| formula | space group | case | method | computed band gap [eV] |
|---|---|---|---|---|
| HfO₄Sn | Cmmm | - | DD-RSH-CAM | 5.55 |
| CdHg₂Te₄Zn | P-4m2 | (110) biaxial strain, ε = -1% | B1WC | 0.67 |
| NaSr2AsO | P4/mmm | - | LDA | 0.36 |
| C₃N₆Y₂ | C2/m | (001) biaxial strain, ε = -2.4% | HSE06 | 3.50 |